DFT results

* 4H-SiC, O-on-C substitution, 4H, hex. C site, net charge +2, 1E+20 defects/cc, 300 K, relaxation-time approx., excl. free-carrier scattering: r2SCAN + T-matrix and Boltzmann transport (remark: this method missed its lab check on dopants that give free carriers; the defect's scattering is probably a little low) phonon frequency (below which 50% of the heat is carried) 3.3 THz, phonon mean free path (below which 50% of the heat is carried) 910 nm